* MgSc2In (space group Cmcm), Pb substituting for In, 1 in 12: GGA-PBEsol N(E) within ~0.4 eV of EF 0.799 states/eV per atom